{"formula": "Co5PtNi4", "sg": "P3m1", "xc": "PET-OMat-S (machine-learned potential)", "bulk modulus [GPa]": 194}
{"formula": "Mg2SnSiO6", "sg": "Cm", "xc": "DFT-PBEsol", "bulk modulus [GPa]": 96}